Simulation summary

| Formula | Symmetry | System | Theory | Remark | Result | experimental value |
|---|---|---|---|---|---|---|
| tetragonal WGe₂ | I4/mmm | (001) facet, film thickness 8.3 Å | PBE | - | electron work function 4.53 eV | - |
| monoclinic AlZnIr₄B₄ | C2/m | neutral vacant Ir site (site 1 of 2), relative to the pure elements, supercell of 30 atoms | PET-OMat-S (machine-learned potential) | doubtful: it relaxed to a cell whose proportions differ from the given one's by over 8% | formation energy 2.58 eV | - |
| rhombohedral GeSb₂Te₄ | R3m | - | rev-vdW-DF2 | - | a-axis lattice constant 4.283 Å; unit-cell parameter c 41.22 Å; D_calc 6.289 g cm⁻³; average nearest-neighbour interatomic distance 2.993 Å; avg. interlayer spacing 13.74 Å | GeSb2Te4 (stable, layered, R-3m): density = 6.467 g/cm³ (calculated from lattice parameters) |
| NbMoN2 | P3m1 | Zr substituting for Nb (site 2 of 2), 1 in 8 | PBE | - | substitutional energy -0.67 eV | - |
| orthorhombic Ag₃Sb | Pmmn | (100) facet, film thickness 7.4 Å | r2SCAN+D4 | - | N(E) within ~0.2 eV of EF 0.257 states/eV per atom | - |
| AlV₂C MAX phase | - | C-site N, 1/8 substitution | r2SCAN | - | N(E) within ~0.4 eV of EF 0.543 states/eV per atom | - |
| GaAl2N3 | Pm | - | PBE | - | volume per atom 11.0 Å3/atom | - |
| ordered Cd₀.₅Mg₀.₂₅Zn₀.₂₅Cl₂ | - | nanosheet | PBE | - | enthalpy of formation -1.32 eV per atom | - |
| Cd2Zn3S3Se2 | R3m | (11-20) surface, 5.9 Å film | PBEsol | doubtful: it includes the strain energy of another functional's geometry | surface formation energy 0.38 J/m^2 | - |
| trigonal ordered In₀.₂₅Ga₀.₇₅Te₀.₂₅Se₀.₇₅ | P3m1 | Se-site Br (site 2 of 3), 1/12 substitution | LDA | doubtful: it includes the strain energy of another functional's geometry | substitutional energy 0.18 eV | - |
| bulk Janus 3R-MoSSe | - | nanosheet, 1 ML | LDA | - | cleaving energy 0.34 J/m^2 | - |
| Ga4AlP4As | R3m | - | SevenNet-l3i5 (machine-learned potential) | - | frequency of the lowest Γ-point optical mode (negative values denote imaginary frequencies) 48.81 1/cm | - |
| Fe7NiB4 | Amm2 | - | SevenNet-l3i5 (machine-learned potential) | - | enthalpy of formation -0.34 eV per atom | - |
| rhombohedral ordered Sc₀.₈In₀.₂N | R3̄m | - | MACE-MPA-0 (machine-learned potential) | - | enthalpy of formation -1.50 eV per atom | - |
| rhombohedral In₅N₂As₃ | R3m | (112̄0) facet, film thickness 5.9 Å | PBEsol | - | average nearest-neighbour interatomic distance 2.321 Å; extent of the slab's atomic coordinates along the surface normal 4.907 Å; smallest interatomic separation 2.077 Å | - |
| rhombohedral Nb₂CO | R3̄m | (101̄0) facet, film thickness 4.6 Å | PBE | - | surface formation energy 2.22 J/m^2 | - |
| monoclinic NbTe₂ | C2/m | neutral vacant Te site (site 2 of 3), 27-atom supercell | PBEsol | - | avg. 1NN radial relaxation around the defect (+ outward, − inward) 0.129 Å; max. displacement of host atoms 0.211 Å | - |
| orthorhombic Al₂CuCo | Cmmm | (010) facet, film thickness 9.8 Å | LDA | - | electron work function 4.74 eV | - |
| monoclinic AuNi | C2/m | (001) facet, film thickness 12.9 Å | PBEsol | - | average nearest-neighbour interatomic distance 2.523 Å; extent of the slab's atomic coordinates along the surface normal 11.34 Å; smallest interatomic separation 2.425 Å | - |
| orthorhombic TiGeSi | Fdd2 | (110) facet, film thickness 4.2 Å | r2SCAN | - | N(E) within ~0.2 eV of EF 0.644 states/eV per atom | - |
| trigonal W₂NbCN₂ | P3m1 | neutral C-on-N antisite defect (next to 3 Nb and 3 W), 24-atom supercell | PBE | - | N(E) within ~0.4 eV of EF 0.229 states/eV per atom | - |
| CoPdSi2 | P21 | (001) surface, 4.6 Å film | revPBE | doubtful: it includes the strain energy of another functional's geometry | surface formation energy 0.88 J/m^2 | - |
| monoclinic V₂Cd₂O₇ | C2/m | (110) facet, film thickness 11.1 Å | TPSS | - | ionization potential 7.22 eV | - |
| orthorhombic MgSiN₂ | - | (010) facet, film thickness 9.7 Å | PBEsol | doubtful: the k-points may have missed a band edge, or a crossing of bands | calculated VBM–CBM gap 2.94 eV | bulk MgSiN2 (Pna21): band gap = 5.6 eV (X-ray emission and absorption) |
| trigonal AlGa₂As₃ | P3m1 | (112̄0) facet, film thickness 4.0 Å | WC | - | ionization potential 5.31 eV | - |
| NbVN2 | Pmm2 | neutral V-on-Nb antisite, 32-atom cell | r2SCAN | - | N(E) within ~0.4 eV of EF 0.152 states/eV per atom | - |
| HfO2 | P42/nmc | (100) surface, 19.5 Å film | PBE | - | electron affinity 1.80 eV | HfO2 (phase not stated): electron affinity = 2.5 eV |
| monoclinic Pb₃Sn₂Ge₅ | C2 | - | PBE+D3(BJ) | doubtful: it includes the strain energy of another functional's geometry | enthalpy of formation 0.18 eV per atom | - |
| CoNi2Fe | P4/mmm | - | PET-OMat-S (machine-learned potential) | - | bulk modulus K 188 GPa | - |
| orthorhombic ordered Ga₀.₂₅Al₀.₇₅As | Amm2 | neutral vacant As site (next to 4 Al), 32-atom supercell | PBE | doubtful | total spin moment ms of the cell 0.445 Bohr magnetons; largest on-site spin moment 0.151 Bohr magnetons | - |
| rhombohedral HfNI | R3̄m | - | PET-OMat-S+D3(BJ) (machine-learned potential) | - | volume per atom 20.3 Å3/atom | - |
| SiGe3O8 | Immm | neutral Ge vacancy (site 1 of 2), 36-atom cell, from the pure elements | PBE | - | formation energy 10.53 eV | - |